Computed values

Compound; Case; Functional; Remark; Result
β-Si3N4(0001) (NH2: 6.0/nm², NH: 6.0/nm²); reaction N-H* + InCp → N-In* + CpH (first ligand exchange), 1.50 nm² supercell; transition-state theory on RPBE//r²SCAN+rVV10; r2SCAN+rVV10 missed its lab check on barriers; "log10 of the reaction rate per free site (s⁻¹) from the gas phase at 1 Torr and 100 °C -21.4; log10 of the reaction rate per free site (s⁻¹) from the gas phase at 1 Torr and 200 °C -16.6; log10 of the reaction rate per free site (s⁻¹) from the gas phase at 1 Torr and 300 °C -13.5; log10 of the reaction rate per free site (s⁻¹) from the gas phase at 1 Torr and 400 °C -11.3"
hydroxylated monoclinic ZrO2 (-111) with a bridging OH coverage of 4.5 per nm²; ordered monolayer of the silanetriol C8H20O3Si (O-H* + R-Si(OH)3 → O-Si(OH)2R* + H2O, R = octyl), molecules packed at 4.51 per nm², 2 to a cell; rev-vdW-DF2; "this kind of calculation missed its lab check; such tilts were far too large; the silanes aren't cross-linked; includes a rearrangement of the surface"; average tilt of the tails away from the perpendicular to the surface 22 °